First-principles data

r2SCAN meta-GGA run on S at the coincidence-site-lattice interface Ru(0001)/bcc Ta(110), 1 solute per 0.76 nm², 6:5 surface unit cell match, twist angle 19.5°, Ta strain 0.2% and -1.8% (remark: not checked against measurements; an idealized interface, with no sites tried inside the Ta; the conductor would break within itself first) finished: ΔE_seg (free surface) for a solute moving from a bulk Ru substitutional site onto the Ru fracture surface, negative if bound = -4.74 eV